[HSE06 ΔSCF on r2SCAN+rVV10 geometries] amorphous SiO₂ surface with OSiMe3 and OH densities of 2.1 and 2.1 nm⁻², respectively, C atom (in C3H6O; bonded to 3 H and C; one of 2 alike) of reacted acetone (turned into C4H9O (with CH3 from the slab, on Si)), at a coverage of 0.69/nm² (remark: its lab check passed, but had no case like this; one small patch, and a learned potential made the glass; the surface is metastable, as it has a lower form; other products may be lower): EB(C 1s) (adsorbate-free surface E_vac = 0, calibrated to one experimental line) = 289.43 eV
[r2SCAN ΔSCF on r2SCAN+rVV10 geometries] clean (1̄11)-oriented monoclinic HfO₂ surface, C atom (in C4H10Ga; bonded to 3 H and C; 2.3 Å above the adsorbate-free surface's top heavy atom) of the adsorbed product of the step GaEt3 → GaEt2* + Et*, at a coverage of 0.76/nm² (remark: its lab check passed, but had no case like this; the product may have lower forms): EB(C 1s) (adsorbate-free surface E_vac = 0, calibrated to one experimental line) = 290.01 eV
[HSE06 ΔSCF on r2SCAN+rVV10 geometries] α-Al₂O₃ (0001) (hydroxylated, bridging OH: 15.3 nm⁻²), C atom (in C3NiO3; bonded to O and Ni; one of 3 alike) of the adsorbed product of the step Ni(CO)4 → Ni(CO)3* + CO, at a coverage of 0.73/nm² (remark: its lab check passed, but had no case like this; the product may have lower forms; less sure, as electrons probably drifted into a level that the hole pulls down): EB(C 1s) (adsorbate-free surface E_vac = 0, calibrated to one experimental line) = 292.26 eV